DFT results

[r2SCAN+U and HSE06] PtMn2Ba3O9 (space group R-3m, No. 166): highest polar longitudinal frequency = 737 cm-1
[r2SCAN meta-GGA] K3PO4 (TKP) (space group Pnma, No. 62): highest polar longitudinal frequency = 1071 cm-1
[r2SCAN+U and HSE06] TiFeBi2O6 (space group P1, No. 1): highest polar longitudinal frequency = 692 cm-1
[r2SCAN and r2SCAN+rVV10] Tl2ZrS3 (space group P21/m): highest polar longitudinal frequency = 345 cm-1
[r2SCAN+U and HSE06] 2H-caesium nickel fluoride: highest polar longitudinal frequency = 460 cm-1
[r2SCAN meta-GGA] AlBaH5 (space group Pna2_1, No. 33): highest polar longitudinal frequency = 1750 cm-1
[PBEsol+U] RhLaSbO6 (space group P312, No. 149): highest polar longitudinal frequency = 668 cm-1
[r2SCAN and HSE06] europium stannate pyrochlore: highest polar longitudinal frequency = 676 cm-1
[r2SCAN meta-GGA] Na3BN2 (space group P21/c): highest polar longitudinal frequency = 1730 cm-1
[r2SCAN meta-GGA] Sr2AlVO6 (space group Fm-3m): highest polar longitudinal frequency = 748 cm-1
[r2SCAN meta-GGA] TiMgSiO5 (space group Cc, No. 9): highest polar longitudinal frequency = 1048 cm-1
[r2SCAN meta-GGA] RbMgCO3F (space group P-62m, No. 189): highest polar longitudinal frequency = 1582 cm-1